First-principles data

We ran r2SCAN+U on Sr2Fe(PO4)3 in C2/c and found that its Fe 3d electron count per atom (filled states) is 5.6, its normalized first moment of the occupied Fe 3d projected density of states about the VBM is -5.89 eV, its P 3p electron count per atom (filled states) is 1.0, its normalized first moment of the occupied P 3p projected density of states about the VBM is -4.71 eV, its O 2p electron count per atom (filled states) is 5.0 and its normalized first moment of the occupied O 2p projected density of states about the VBM is -2.61 eV.